Simulation summary

We ran r²SCAN + SOC on NaAsS2 in P21/c and found that its S_undoped(900 K) is -709 μV K⁻¹.
When holes in orthorhombic SrSnOTe in Pnma is calculated with r²SCAN + SOC, the Seebeck coefficient α for a doping density of 1e+18/cm³ at 300 K is 473 μV K⁻¹, the Seebeck coefficient α for a doping density of 1e+19/cm³ at 300 K is 276 μV K⁻¹, the Seebeck coefficient α for a doping density of 1e+20/cm³ at 300 K is 103 μV K⁻¹ and the Seebeck coefficient α for a doping density of 1e+21/cm³ at 300 K is 24 μV K⁻¹.